Simulation summary

DFT (r2SCAN) gives NaGaO₂ (Fd3̄m) a formation energy from the elements of -2.00 eV per atom.
r2SCAN+U+rVV10 predicts that RbTiCl₄ (Cmc2₁) has a formation energy from the elements of -2.01 eV per atom.
r2SCAN+U gives K₂CoVCl₆ (R3̄) a formation energy from the elements of -1.69 eV per atom.
r2SCAN+rVV10 predicts that IrSeI (P63mc) has a formation energy from the elements of -0.18 eV per atom.
r2SCAN+rVV10 gives HgZn₂Br₆ (C2/m) a formation energy from the elements of -0.80 eV per atom.
hybrid DFT (HSE06) gives Ba₂ZnTeO₆ (R3̄m) a formation energy from the elements of -2.03 eV per atom.
DFT (r2SCAN) predicts that Hf2Au2In (P42/mnm) has a formation energy from the elements of -0.52 eV per atom.
r2SCAN+U gives Y₂CoRuO₆ (P2₁/c) a formation energy from the elements of -2.63 eV per atom.
r2SCAN+rVV10 predicts that Ca3HfTe2Br6 (R-3m) has a formation energy from the elements of -1.95 eV per atom.
r2SCANh predicts that Li₂ZnCl₄ (I4̄) has a formation energy from the elements of -1.79 eV per atom.
DFT (r2SCAN) predicts that KNaLa₂O₄ (I4̄m2) has a formation energy from the elements of -2.82 eV per atom.
r2SCAN+rVV10 predicts that CuAlCr₂Te₄ (I4̄) has a formation energy from the elements of -0.25 eV per atom.